| Formula | Case | Functional | Remark | Result |
|---|---|---|---|---|
| vacuum-separated HfO2 (100) slab containing 6 cation layers and constructed from the monoclinic structure (space group P21/c) | H2O uptake: 4 per 27 Å² per face | r²SCAN on r²SCAN+rVV10 geometries | the same calculation in r2SCAN+rVV10 missed its lab check | surface formation energy (mean of both faces, relative to the crystal and free H2O at 0 K) -0.88 J/m2; total-energy change on adsorption per H2O added to the pristine slab (negative if stabilizing) -1.206 eV |
| a free-standing (101) film of 2 cation layers cut from tetragonal (P42/nmc) ZrO2 | indexed on a 3.6 × 3.6 × 5.2 Å cell, bare | HSE06 on r²SCAN+rVV10 geometries | not checked against measurements | surface formation energy (mean of both faces) 1.10 J/m2; ΔE_tot w.r.t. the bulk P21/c phase 879.7 meV per cation; bulk energy of the parent phase with respect to monoclinic P21/c bulk 95.3 meV per cation; absolute vacuum-level difference between the two surfaces 0.00 eV |
| vacuum-separated Hf0.5Zr0.5O2 (100) slab containing 6 cation layers and constructed from the monoclinic structure (space group P21/c) | ordered in alternate Hf and Zr planes, surface peroxide formed by adding 2 O per face to a 27 Å² cell | r²SCAN+rVV10 | not checked against measurements | surface formation energy (mean of both faces, relative to the crystal and free O2 at 0 K) 2.29 J/m2; relative energy (references: bulk monoclinic P21/c and free O2, 0 K) 654.9 meV per cation; energy change on O2 uptake by the bare film to form peroxide, per oxygen atom added (negative if favored) 0.197 eV; absolute vacuum-level difference between the two surfaces 0.01 eV; ΔIP vs. bare film (bulk VBM reference, mean of both surfaces) 1.38 eV |